formula & functional & remark & thermochemical reaction threshold ΔE(0 K) [eV] \\
\hline
gas-phase ion-pair formation e⁻ + Zr(NEtMe) → Zr⁻ + NEtMe⁺ (rearranged) + e⁻ & PBE0-D3(BJ)//ωB97X-D3(BJ) & not checked against measurements; a ground state's spin is unsure; an atom's spin-orbit lowering may be too small & 8.15 \\